Computed values

At the TM level, Hf₂MoPd (P4/mmm) shows a near-Fermi-level density of states (DOS, window half-width ≈ 0.2 eV) of 0.676 states/eV per atom and a mean Fermi speed of 4.170 10⁵ m/s. At the GGA-PBEsol level, LaY₄Cu (P4/mmm) (on the lattice of LaY4Ag) shows a near-Fermi-level density of states (DOS, window half-width ≈ 0.2 eV) of 1.553 states/eV per atom, an intraband plasma frequency ωp (isotropic average) of 3.260 eV, a free-carrier plasma energy in the ab plane of 3.675 eV, an ωp ∥ c of 2.205 eV, a product of resistivity and electron mean free path, averaged over directions of 13.52 10⁻¹⁶ Ω m² and a basal-plane resistivity scaling figure of merit (ρ0λ) of 11.42 10⁻¹⁶ Ω m². At the OFR2 level, HfNbN₂ (P-3m1) (on the lattice of HfZrN2) shows a near-Fermi-level density of states (DOS, window half-width ≈ 0.2 eV) of 0.215 states/eV per atom. According to HSE, Nb₃IrNi₂ (P4/mmm) (on the lattice of Nb3IrPt2) has a near-Fermi-level density of states (DOS, window half-width ≈ 0.2 eV) of 0.688 states/eV per atom. According to BLYP, LuAu₄In (Cmmm) has a near-Fermi-level density of states (DOS, window half-width ≈ 0.2 eV) of 0.339 states/eV per atom. At the GGA-PBEsol level, SrLaPt₂P₂ (P-3m1) shows a near-Fermi-level density of states (DOS, window half-width ≈ 0.2 eV) of 0.222 states/eV per atom, a Voigt–Reuss–Hill shear modulus of 45.93 GPa, a polycrystalline Young's modulus (Hill) of 120.3 GPa, an elastic modulus C11 of 207.7 GPa, an elastic modulus C12 of 112.5 GPa and an elastic modulus C13 of 56.77 GPa. According to HSE, alpha′-Ag3In (Pm-3m) (-0.5% uniaxial strain along [111]) has a near-Fermi-level density of states (DOS, window half-width ≈ 0.2 eV) of 0.244 states/eV per atom and a mean Fermi speed of 14.25 10⁵ m/s. At the optB88-vdW level, La₂PdIrAl₄ (Amm2) shows a near-Fermi-level density of states (DOS, window half-width ≈ 0.2 eV) of 0.756 states/eV per atom. According to HSE, La2NiO2 (I4/mmm) (on the lattice of La2NiN2) has a near-Fermi-level density of states (DOS, window half-width ≈ 0.2 eV) of 0.345 states/eV per atom. According to OFR2, TaW₃Mo₄ (Pmmm) (+1.5% biaxial strain in the (100) plane, other dimensions held) has a near-Fermi-level density of states (DOS, window half-width ≈ 0.2 eV) of 0.534 states/eV per atom. At the r²SCAN level, WRuAg₂ (Ama2) shows a near-Fermi-level density of states (DOS, window half-width ≈ 0.2 eV) of 0.496 states/eV per atom. At the SOGGA level, LaAgMgAl₄ (P4/mmm) shows a near-Fermi-level density of states (DOS, window half-width ≈ 0.2 eV) of 0.380 states/eV per atom. According to r²SCAN, Y₂Sc₂Se₃S (Pm) (-3% biaxial strain in the (001) plane, other dimensions held) has a near-Fermi-level density of states (DOS, window half-width ≈ 0.2 eV) of 0.233 states/eV per atom, a strain energy of 25.34 meV per atom and an average of the two in-plane principal stresses (tension taken as positive) of -6.675 GPa. At the vdW-DF3-opt2 level, TiMoSSe₃ (P3m1) shows a near-Fermi-level density of states (DOS, window half-width ≈ 0.2 eV) of 0.325 states/eV per atom. According to GGA-PBEsol, Si₅Ge₃Sn₂ (R3m) (at 4 GPa) has a near-Fermi-level density of states (DOS, window half-width ≈ 0.2 eV) of 0.090 states/eV per atom. At the optB88-vdW level, Pb₃SiGe₄ (Amm2) (on the lattice of Sn3SiGe4) shows a near-Fermi-level density of states (DOS, window half-width ≈ 0.2 eV) of 0.169 states/eV per atom. According to WC, TiWAl (P6₃/mmc) has a near-Fermi-level density of states (DOS, window half-width ≈ 0.2 eV) of 0.552 states/eV per atom. At the rVV10 level, GeIn2S2Te2 (R3m) shows a near-Fermi-level density of states (DOS, window half-width ≈ 0.2 eV) of 0.311 states/eV per atom. At the r2SCAN+SOC level, Sr₂PdCu (R3m) shows a near-Fermi-level density of states (DOS, window half-width ≈ 0.2 eV) of 0.652 states/eV per atom and a mean Fermi speed of 4.905 10⁵ m/s. At the HSE level, CdRh₂Zn (Fm-3m) shows a near-Fermi-level density of states (DOS, window half-width ≈ 0.2 eV) of 0.459 states/eV per atom, a Voigt–Reuss–Hill shear modulus of 62.23 GPa, a polycrystalline Young's modulus (Hill) of 165.7 GPa, an elastic modulus C11 of 213.6 GPa, an elastic modulus C12 of 138.8 GPa and an elastic modulus C44 of 87.58 GPa. According to SCAN+rVV10, ZrPdAl (P6₃/mmc) has a near-Fermi-level density of states (DOS, window half-width ≈ 0.2 eV) of 0.440 states/eV per atom. According to HSE, RuNiGaSi (Pmmm) (on the lattice of RuNiGaAl) has a near-Fermi-level density of states (DOS, window half-width ≈ 0.2 eV) of 0.276 states/eV per atom, a spin polarization near the Fermi level of 34.89 % and a largest on-site spin moment of 0.360 Bohr magnetons. According to rVV10, HfWS₂Te₂ (P3m1) has a near-Fermi-level density of states (DOS, window half-width ≈ 0.2 eV) of 0.395 states/eV per atom. According to TASK, VSTe (P3m1) (on the lattice of SnSTe) has a near-Fermi-level density of states (DOS, window half-width ≈ 0.2 eV) of 0.888 states/eV per atom, a spin polarization near the Fermi level of 53.58 % and a largest on-site spin moment of 2.222 Bohr magnetons. According to WC, HfV₂Al₄ (I4/mmm) has a near-Fermi-level density of states (DOS, window half-width ≈ 0.2 eV) of 0.495 states/eV per atom. According to r²SCAN, Ti₂InN (R3m) has a near-Fermi-level density of states (DOS, window half-width ≈ 0.2 eV) of 0.543 states/eV per atom and a mean Fermi speed of 2.918 10⁵ m/s. According to SCAN+rVV10, Sn₂MoSiO₆ (R3) has a near-Fermi-level density of states (DOS, window half-width ≈ 0.2 eV) of 0.368 states/eV per atom, a spin polarization near the Fermi level of 100 % and a largest on-site spin moment of 1.686 Bohr magnetons. According to HSE12, ZnZrTa (Cmme) (on the lattice of MgZrTa) has a near-Fermi-level density of states (DOS, window half-width ≈ 0.2 eV) of 0.806 states/eV per atom. According to GGA-PBEsol, rhombohedral LaCuO₃ (+1.2% uniaxial strain along [0001]) has a near-Fermi-level density of states (DOS, window half-width ≈ 0.2 eV) of 0.274 states/eV per atom, a strain energy of 0.989 meV per atom and a longitudinal stress in uniaxial tension (+) or compression (−) of 2.308 GPa. According to HSE, ZrTiN₂ (Pmma) has a near-Fermi-level density of states (DOS, window half-width ≈ 0.2 eV) of 0.240 states/eV per atom. At the DFT-LDA level, Fe₂Co (P-3m1) shows a near-Fermi-level density of states (DOS, window half-width ≈ 0.2 eV) of 0.845 states/eV per atom, a spin polarization near the Fermi level of -12.37 % and a largest on-site spin moment of 2.494 Bohr magnetons. At the OFR2 level, Mg₂YPd₃ (P4/mmm) shows a near-Fermi-level density of states (DOS, window half-width ≈ 0.2 eV) of 0.469 states/eV per atom.